PBE0-D3(BJ) predicts that the gas-phase reaction LiH → Li + H has a Li-H distance to the leaving ligand in the reactant of 1.600 Å, a total Wiberg-Mayer bond order to the leaving ligand of 0.64, a relaxed force constant of the bond that breaks of 103 N/m, a Bader charge on the leaving ligand in the reactant of -0.89 e and an electronic dissociation energy to unrelaxed fragments of 219 kJ/mol.